formula	symmetry	case	theory	remark	result
iridium monosilicide (IrSi)	Pnma	gold diffusion by exchange with a vacancy, Ir sublattice, paired with V_Ir, lattice parameters b < a < c	r²SCAN	this method missed its lab check; an upper bound	activation energy of diffusion at a fixed vacancy concentration 3.14 eV
La/Nb co-substituted Pca2₁ ZrO2 (La on 6.25% of cation sites, Nb on 6.25% of cation sites)	-	(001) film, 0% biaxial strain, Zr28La2Nb2O64 SQS cell, homogeneous polarization switching via Pbcm with O crossing the cation planes	HSE06 on r2SCAN+rVV10 geometries	-	theoretical band gap (at the transition state) 4.68 eV
amorphous Ga-Zn oxide (Ga:Zn = 2:1)	-	Zn atom (bonded to 4 O; to 3 O without the defect; 3.71 Å from the defect) at an O vacancy (charge 0; the missing O was bonded to 2 Ga and 1 Zn; nearest metals Ga at 1.6 Å, Zn at 1.8 Å, Ga at 2.3 Å, Ga at 2.5 Å and Zn at 3.4 Å)	r²SCAN	not checked against measurements; a learned potential made the glass; with the core hole its sign may differ	initial-state Zn 1s binding-energy shift (relative to its element's mean in the defect-free film) 0.44 eV; initial-state Zn 1s binding-energy shift (relative to the same atom without the defect) -0.33 eV
the reaction HCN* → CN* + H* on Al-terminated Ni2Al3(10-11)	-	-	RPBE//rev-vdW-DF2	not checked against measurements	reaction energy (each species adsorbed separately) 0.50 eV
ScAl	Pm-3m	vanadium diffusion by exchange with a vacancy, replacing aluminum, with an aluminum-site vacancy as its partner	r²SCAN	not checked against measurements	solute-vacancy binding energy (positive if they attract) -0.07 eV
amorphous indium zinc oxide with an atomic In:Zn ratio of 1:1	-	O atom (bonded to 2 In and 2 Zn; 2.65 Å from the defect) at an O vacancy with one H 3.4 Å away (charge -1; as H on metal; the missing O was bonded to 3 In and 1 Zn; the metals nearest to the vacant site are Zn at 1.6 Å, In at 1.9 Å, In at 1.9 Å, In at 2.8 Å and In at 3.4 Å)	r²SCAN	such values missed their lab check; a learned potential made the glass; it may ionize in a larger cell; metals trap two of the electrons, and in HSE06 such forms are almost never as stable as charge +1	quadrupole coupling C_Q of ¹⁷O 2.04 MHz; field-gradient asymmetry η 0.50
ZrO2 in the tetragonal P42/nmc structure with La replacing 6.25% of the cations, charge-balanced by vacancies on 1.56% of the O sites	-	coherent with the (001) plane of the polar phase at -2% biaxial strain, in its own most stable orientation, one SQS supercell (Zr30La2O63)	r²SCAN	the same calculation in r2SCAN+rVV10 missed its lab check; the tetragonal cell has distorted in this method	energy relative to the polar Pca21 film -2.7 meV per formula unit
bare Ge(100), with buckled dimers (p(2×2))	-	O atom (bonded to C, and to Ge of the surface) of intact adsorbed CF3COOH, coverage 0.78 per nm²	PBEsol ΔSCF on r2SCAN+rVV10 geometries	-	core-level O 1s binding energy (from the vacuum level of the adsorbate-free surface, calibrated to one measured line) 535.79 eV